Relaxed structures from a DFT study of B2H6 adsorbed on bare Cu(100)

They can include metastable forms and reference structures, such as a clean host or a free molecule. Learned potentials proposed many of the starting structures, and made any amorphous part.

A slab (B2Cu64H6), relaxed in r2SCAN+rVV10 with the first 32 atoms held:
72
Lattice="10.07 0 0 0 10.07 0 0 0 26" pbc="T T F"
Cu 1.259 1.259 5
Cu 3.776 1.259 5
Cu 6.294 1.259 5
Cu 8.811 1.259 5
Cu 1.259 3.776 5
Cu 3.776 3.776 5
Cu 6.294 3.776 5
Cu 8.811 3.776 5
Cu 1.259 6.294 5
Cu 3.776 6.294 5
Cu 6.294 6.294 5
Cu 8.811 6.294 5
Cu 1.259 8.811 5
Cu 3.776 8.811 5
Cu 6.294 8.811 5
Cu 8.811 8.811 5
Cu 0 0 6.78
Cu 2.518 0 6.78
Cu 5.035 0 6.78
Cu 7.553 0 6.78
Cu 0 2.518 6.78
Cu 2.518 2.518 6.78
Cu 5.035 2.518 6.78
Cu 7.553 2.518 6.78
Cu 0 5.035 6.78
Cu 2.518 5.035 6.78
Cu 5.035 5.035 6.78
Cu 7.553 5.035 6.78
Cu 0 7.553 6.78
Cu 2.518 7.553 6.78
Cu 5.035 7.553 6.78
Cu 7.553 7.553 6.78
Cu 1.253 1.256 8.566
Cu 3.776 1.255 8.561
Cu 6.3 1.256 8.566
Cu 8.812 1.258 8.574
Cu 1.267 3.785 8.585
Cu 3.776 3.795 8.597
Cu 6.286 3.785 8.585
Cu 8.812 3.773 8.568
Cu 1.27 6.286 8.587
Cu 3.776 6.281 8.598
Cu 6.283 6.286 8.587
Cu 8.812 6.297 8.567
Cu 1.253 8.814 8.566
Cu 3.776 8.81 8.566
Cu 6.3 8.814 8.566
Cu 8.812 8.813 8.574
Cu 0.002 0 10.311
Cu 2.52 0.003 10.304
Cu 5.033 0.003 10.304
Cu 7.551 0 10.311
Cu 0.002 2.52 10.305
Cu 2.517 2.492 10.288
Cu 5.035 2.493 10.288
Cu 7.551 2.52 10.305
Cu 7.569 5.036 10.306
Cu 10.054 5.036 10.307
Cu 0.001 7.551 10.303
Cu 2.513 7.579 10.295
Cu 5.04 7.58 10.295
Cu 7.552 7.551 10.303
Cu 2.493 5.024 10.386
Cu 5.061 5.024 10.386
H 2.707 5.209 12.215
H 4.848 5.217 12.212
H 3.784 3.443 12.616
B 3.78 4.749 12.567
B 3.789 3.643 13.932
H 3.781 4.951 13.894
H 4.84 3.272 14.342
H 2.747 3.26 14.352

A slab (B2Cu64H6), relaxed in r2SCAN+rVV10 with the first 32 atoms held:
72
Lattice="10.07 0 0 0 10.07 0 0 0 26" pbc="T T F"
Cu 1.259 1.259 5
Cu 3.776 1.259 5
Cu 6.294 1.259 5
Cu 8.811 1.259 5
Cu 1.259 3.776 5
Cu 3.776 3.776 5
Cu 6.294 3.776 5
Cu 8.811 3.776 5
Cu 1.259 6.294 5
Cu 3.776 6.294 5
Cu 6.294 6.294 5
Cu 8.811 6.294 5
Cu 1.259 8.811 5
Cu 3.776 8.811 5
Cu 6.294 8.811 5
Cu 8.811 8.811 5
Cu 0 0 6.78
Cu 2.518 0 6.78
Cu 5.035 0 6.78
Cu 7.553 0 6.78
Cu 0 2.518 6.78
Cu 2.518 2.518 6.78
Cu 5.035 2.518 6.78
Cu 7.553 2.518 6.78
Cu 0 5.035 6.78
Cu 2.518 5.035 6.78
Cu 5.035 5.035 6.78
Cu 7.553 5.035 6.78
Cu 0 7.553 6.78
Cu 2.518 7.553 6.78
Cu 5.035 7.553 6.78
Cu 7.553 7.553 6.78
Cu 1.255 1.252 8.581
Cu 3.778 1.262 8.57
Cu 6.29 1.265 8.566
Cu 8.818 1.251 8.583
Cu 1.263 3.776 8.566
Cu 3.78 3.776 8.571
Cu 6.293 3.776 8.574
Cu 8.806 3.776 8.566
Cu 1.255 6.301 8.581
Cu 3.778 6.291 8.569
Cu 6.29 6.288 8.566
Cu 8.818 6.302 8.583
Cu 1.241 8.812 8.605
Cu 3.775 8.812 8.566
Cu 6.293 8.812 8.564
Cu 8.829 8.812 8.604
Cu 2.538 0.001 10.3
Cu 7.528 0.006 10.292
Cu 0 2.54 10.301
Cu 2.518 2.519 10.302
Cu 5.035 2.516 10.311
Cu 7.554 2.516 10.305
Cu -0.001 5.013 10.301
Cu 2.517 5.034 10.302
Cu 5.035 5.037 10.311
Cu 7.554 5.037 10.305
Cu 7.528 7.547 10.292
Cu 2.538 7.552 10.299
Cu 5.036 7.555 10.305
Cu 5.036 10.068 10.305
Cu 0.003 0.04 10.379
Cu 0.003 7.513 10.379
H 0.27 0.139 12.29
H 0.27 7.413 12.289
H 8.77 8.811 12.444
B 9.552 7.939 13.05
B 9.552 9.683 13.05
H 8.866 0.274 13.757
H 8.866 7.278 13.757
H 0.161 8.811 13.778

A slab (B2Cu64H6), relaxed in r2SCAN+rVV10 with the first 32 atoms held:
72
Lattice="10.07 0 0 0 10.07 0 0 0 26" pbc="T T F"
Cu 1.259 1.259 5
Cu 3.776 1.259 5
Cu 6.294 1.259 5
Cu 8.811 1.259 5
Cu 1.259 3.776 5
Cu 3.776 3.776 5
Cu 6.294 3.776 5
Cu 8.811 3.776 5
Cu 1.259 6.294 5
Cu 3.776 6.294 5
Cu 6.294 6.294 5
Cu 8.811 6.294 5
Cu 1.259 8.811 5
Cu 3.776 8.811 5
Cu 6.294 8.811 5
Cu 8.811 8.811 5
Cu 0 0 6.78
Cu 2.518 0 6.78
Cu 5.035 0 6.78
Cu 7.553 0 6.78
Cu 0 2.518 6.78
Cu 2.518 2.518 6.78
Cu 5.035 2.518 6.78
Cu 7.553 2.518 6.78
Cu 0 5.035 6.78
Cu 2.518 5.035 6.78
Cu 5.035 5.035 6.78
Cu 7.553 5.035 6.78
Cu 0 7.553 6.78
Cu 2.518 7.553 6.78
Cu 5.035 7.553 6.78
Cu 7.553 7.553 6.78
Cu 1.257 1.256 8.569
Cu 3.78 1.266 8.581
Cu 6.288 1.267 8.582
Cu 8.815 1.253 8.566
Cu 1.259 3.776 8.566
Cu 3.793 3.776 8.604
Cu 6.276 3.776 8.603
Cu 8.812 3.776 8.565
Cu 1.257 6.297 8.569
Cu 3.78 6.287 8.581
Cu 6.288 6.286 8.582
Cu 8.815 6.3 8.566
Cu 1.255 8.812 8.571
Cu 3.773 8.812 8.567
Cu 6.3 8.812 8.566
Cu 8.813 8.812 8.574
Cu 0 0.002 10.311
Cu 2.518 -0.001 10.302
Cu 7.551 0.001 10.305
Cu -0.001 2.52 10.306
Cu 2.496 2.517 10.299
Cu 7.576 2.513 10.293
Cu -0.001 5.034 10.306
Cu 2.496 5.036 10.299
Cu 7.576 5.04 10.293
Cu 0.001 7.551 10.311
Cu 2.518 7.554 10.302
Cu 5.036 7.575 10.301
Cu 7.551 7.551 10.305
Cu 5.036 10.048 10.301
Cu 5.032 2.479 10.376
Cu 5.032 5.074 10.376
H 4.751 2.379 12.291
H 4.751 5.177 12.29
H 6.314 3.778 12.466
B 5.526 2.907 13.062
B 5.527 4.65 13.061
H 6.202 2.245 13.779
H 4.838 3.779 13.778
H 6.202 5.311 13.777

A slab (B2Cu64H6), relaxed in rev-vdW-DF2 with the first 32 atoms held:
72
Lattice="10.204 0 0 0 10.204 0 0 0 26.3458" pbc="T T F"
Cu 1.276 1.276 5.066
Cu 3.826 1.276 5.066
Cu 6.378 1.276 5.066
Cu 8.928 1.276 5.066
Cu 1.276 3.826 5.066
Cu 3.826 3.826 5.066
Cu 6.378 3.826 5.066
Cu 8.928 3.826 5.066
Cu 1.276 6.378 5.066
Cu 3.826 6.378 5.066
Cu 6.378 6.378 5.066
Cu 8.928 6.378 5.066
Cu 1.276 8.928 5.066
Cu 3.826 8.928 5.066
Cu 6.378 8.928 5.066
Cu 8.928 8.928 5.066
Cu 0 0 6.87
Cu 2.551 0 6.87
Cu 5.102 0 6.87
Cu 7.653 0 6.87
Cu 0 2.551 6.87
Cu 2.551 2.551 6.87
Cu 5.102 2.551 6.87
Cu 7.653 2.551 6.87
Cu 0 5.102 6.87
Cu 2.551 5.102 6.87
Cu 5.102 5.102 6.87
Cu 7.653 5.102 6.87
Cu 0 7.653 6.87
Cu 2.551 7.653 6.87
Cu 5.102 7.653 6.87
Cu 7.653 7.653 6.87
Cu 1.27 1.273 8.677
Cu 3.827 1.272 8.672
Cu 6.383 1.273 8.677
Cu 8.929 1.275 8.684
Cu 1.28 3.832 8.691
Cu 3.827 3.842 8.702
Cu 6.373 3.833 8.691
Cu 8.929 3.824 8.679
Cu 1.284 6.372 8.693
Cu 3.827 6.366 8.705
Cu 6.37 6.372 8.694
Cu 8.929 6.381 8.678
Cu 1.271 8.931 8.678
Cu 3.827 8.928 8.677
Cu 6.383 8.931 8.678
Cu 8.929 8.93 8.684
Cu 0.001 0 10.445
Cu 2.552 0.002 10.44
Cu 5.101 0.003 10.44
Cu 7.652 0 10.445
Cu 2.551 2.531 10.421
Cu 5.103 2.531 10.421
Cu 0.002 2.552 10.441
Cu 7.652 2.552 10.441
Cu 7.668 5.102 10.441
Cu 10.191 5.102 10.441
Cu 0.001 7.652 10.439
Cu 2.547 7.674 10.43
Cu 5.106 7.674 10.43
Cu 7.653 7.652 10.439
Cu 2.527 5.096 10.496
Cu 5.127 5.096 10.498
H 2.779 5.237 12.502
H 4.899 5.238 12.488
H 3.84 3.47 12.844
B 3.841 4.782 12.879
B 3.852 3.593 14.174
H 3.852 4.911 14.212
H 2.806 3.19 14.584
H 4.906 3.191 14.566

A slab (B2Cu64H6), relaxed in vdW-DF2 with the first 32 atoms held:
72
Lattice="10.6168 0 0 0 10.6168 0 0 0 27.4118" pbc="T T F"
Cu 1.327 1.327 5.271
Cu 3.981 1.327 5.271
Cu 6.636 1.327 5.271
Cu 9.289 1.327 5.271
Cu 1.327 3.981 5.271
Cu 3.981 3.981 5.271
Cu 6.636 3.981 5.271
Cu 9.289 3.981 5.271
Cu 1.327 6.636 5.271
Cu 3.981 6.636 5.271
Cu 6.636 6.636 5.271
Cu 9.289 6.636 5.271
Cu 1.327 9.289 5.271
Cu 3.981 9.289 5.271
Cu 6.636 9.289 5.271
Cu 9.289 9.289 5.271
Cu 0 0 7.148
Cu 2.655 0 7.148
Cu 5.308 0 7.148
Cu 7.963 0 7.148
Cu 0 2.655 7.148
Cu 2.655 2.655 7.148
Cu 5.308 2.655 7.148
Cu 7.963 2.655 7.148
Cu 0 5.308 7.148
Cu 2.655 5.308 7.148
Cu 5.308 5.308 7.148
Cu 7.963 5.308 7.148
Cu 0 7.963 7.148
Cu 2.655 7.963 7.148
Cu 5.308 7.963 7.148
Cu 7.963 7.963 7.148
Cu 1.325 1.325 9.032
Cu 3.981 1.324 9.03
Cu 6.639 1.325 9.031
Cu 9.29 1.327 9.034
Cu 1.325 3.982 9.032
Cu 3.981 3.984 9.032
Cu 6.638 3.983 9.032
Cu 9.291 3.981 9.035
Cu 1.326 6.637 9.033
Cu 3.982 6.638 9.034
Cu 6.637 6.638 9.033
Cu 9.29 6.636 9.034
Cu 1.327 9.29 9.035
Cu 3.981 9.29 9.035
Cu 6.636 9.29 9.034
Cu 9.29 9.29 9.034
Cu 5.31 2.65 10.838
Cu 2.654 2.652 10.845
Cu 0 0 10.857
Cu 2.655 0.002 10.857
Cu 5.309 0.001 10.857
Cu 7.963 0 10.856
Cu 0.001 2.654 10.856
Cu 7.962 2.654 10.855
Cu 0 5.309 10.856
Cu 2.652 5.309 10.851
Cu 5.311 5.311 10.85
Cu 7.964 5.309 10.855
Cu 0 7.963 10.856
Cu 2.654 7.963 10.856
Cu 5.309 7.965 10.856
Cu 7.963 7.963 10.856
H 4.189 3.435 13.599
H 5.198 5.14 14.074
B 4.247 4.499 14.37
H 3.17 4.982 14.44
H 5.532 2.296 14.619
B 4.451 2.769 14.703
H 3.505 2.12 14.991
H 4.499 3.832 15.479

A slab (B2Cu64H6), relaxed in RPBE with the first 32 atoms held:
72
Lattice="10.3882 0 0 0 10.3882 0 0 0 26.8216" pbc="T T F"
Cu 1.299 1.299 5.158
Cu 3.895 1.299 5.158
Cu 6.493 1.299 5.158
Cu 9.089 1.299 5.158
Cu 1.299 3.895 5.158
Cu 3.895 3.895 5.158
Cu 6.493 3.895 5.158
Cu 9.089 3.895 5.158
Cu 1.299 6.493 5.158
Cu 3.895 6.493 5.158
Cu 6.493 6.493 5.158
Cu 9.089 6.493 5.158
Cu 1.299 9.089 5.158
Cu 3.895 9.089 5.158
Cu 6.493 9.089 5.158
Cu 9.089 9.089 5.158
Cu 0 0 6.994
Cu 2.598 0 6.994
Cu 5.194 0 6.994
Cu 7.792 0 6.994
Cu 0 2.598 6.994
Cu 2.598 2.598 6.994
Cu 5.194 2.598 6.994
Cu 7.792 2.598 6.994
Cu 0 5.194 6.994
Cu 2.598 5.194 6.994
Cu 5.194 5.194 6.994
Cu 7.792 5.194 6.994
Cu 0 7.792 6.994
Cu 2.598 7.792 6.994
Cu 5.194 7.792 6.994
Cu 7.792 7.792 6.994
Cu 1.298 1.299 8.841
Cu 3.896 1.298 8.841
Cu 6.493 1.299 8.841
Cu 9.09 1.299 8.842
Cu 1.299 3.896 8.842
Cu 3.896 3.896 8.841
Cu 6.493 3.896 8.842
Cu 9.09 3.896 8.842
Cu 1.299 6.493 8.842
Cu 3.896 6.493 8.842
Cu 6.493 6.493 8.842
Cu 9.09 6.493 8.842
Cu 1.299 9.09 8.842
Cu 3.896 9.09 8.842
Cu 6.493 9.09 8.842
Cu 9.09 9.09 8.842
Cu 0.001 0 10.623
Cu 2.598 0.001 10.623
Cu 5.194 0.001 10.623
Cu 7.791 0 10.623
Cu 0.001 2.597 10.623
Cu 2.598 2.597 10.622
Cu 5.194 2.597 10.622
Cu 7.791 2.597 10.623
Cu 0 5.194 10.623
Cu 2.597 5.194 10.624
Cu 5.194 5.194 10.624
Cu 7.791 5.194 10.623
Cu 0 7.791 10.623
Cu 2.597 7.792 10.623
Cu 5.194 7.792 10.623
Cu 7.791 7.791 10.623
H 3.861 2.304 14.765
H 4.796 4.072 15.239
H 2.71 3.917 15.307
B 3.8 3.44 15.446
B 3.941 1.756 15.97
H 5.03 1.278 16.107
H 2.944 1.125 16.176
H 3.88 2.892 16.65

A slab (Cu64), relaxed in RPBE with the first 32 atoms held:
64
Lattice="10.3882 0 0 0 10.3882 0 0 0 26.8216" pbc="T T F"
Cu 1.299 1.299 5.158
Cu 3.895 1.299 5.158
Cu 6.493 1.299 5.158
Cu 9.089 1.299 5.158
Cu 1.299 3.895 5.158
Cu 3.895 3.895 5.158
Cu 6.493 3.895 5.158
Cu 9.089 3.895 5.158
Cu 1.299 6.493 5.158
Cu 3.895 6.493 5.158
Cu 6.493 6.493 5.158
Cu 9.089 6.493 5.158
Cu 1.299 9.089 5.158
Cu 3.895 9.089 5.158
Cu 6.493 9.089 5.158
Cu 9.089 9.089 5.158
Cu 0 0 6.994
Cu 2.598 0 6.994
Cu 5.194 0 6.994
Cu 7.792 0 6.994
Cu 0 2.598 6.994
Cu 2.598 2.598 6.994
Cu 5.194 2.598 6.994
Cu 7.792 2.598 6.994
Cu 0 5.194 6.994
Cu 2.598 5.194 6.994
Cu 5.194 5.194 6.994
Cu 7.792 5.194 6.994
Cu 0 7.792 6.994
Cu 2.598 7.792 6.994
Cu 5.194 7.792 6.994
Cu 7.792 7.792 6.994
Cu 1.299 1.299 8.837
Cu 3.895 1.299 8.837
Cu 6.493 1.299 8.837
Cu 9.089 1.299 8.837
Cu 1.299 3.895 8.837
Cu 3.896 3.895 8.837
Cu 6.493 3.895 8.837
Cu 9.09 3.896 8.836
Cu 1.299 6.493 8.837
Cu 3.896 6.492 8.837
Cu 6.493 6.493 8.837
Cu 9.091 6.494 8.836
Cu 1.299 9.089 8.837
Cu 3.895 9.09 8.837
Cu 6.493 9.091 8.836
Cu 9.09 9.09 8.837
Cu 0 0.002 10.616
Cu 2.597 0 10.616
Cu 5.195 0 10.616
Cu 7.791 0.001 10.617
Cu -0.001 2.598 10.618
Cu 2.597 2.597 10.618
Cu 5.194 2.597 10.619
Cu 7.791 2.598 10.617
Cu 0.001 5.196 10.616
Cu 2.598 5.194 10.616
Cu 5.195 5.194 10.616
Cu 7.792 5.195 10.615
Cu 0.001 7.792 10.618
Cu 2.599 7.791 10.615
Cu 5.196 7.791 10.615
Cu 7.792 7.792 10.616
